## initially clean NiSi(010) (Pnma setting, b the shortest axis) after adsorption of 10.6 Br/nm², 1.13 nm² surface cell
r2SCAN+rVV10 results
remark: a rebuilt layer, which a real surface needn't reach; from a provisional projection; the starting surface has a lower form
mean ICOHP for Br-Si pairs where the added Br binds to 1 Si: -6.14 eV
mean ICOBI per Br–Si bond, added Br with 1 Si neighbours: 0.87

## H-terminated Si(111) (one H per top Si atom) with 2.6 H per nm² replaced by Br, 1.15 nm² surface cell
r2SCAN+rVV10 results
remark: from a provisional projection
mean ICOHP for Br-Si pairs where the added Br binds to 1 Si: -6.04 eV
mean ICOBI per Br–Si bond, added Br with 1 Si neighbours: 0.89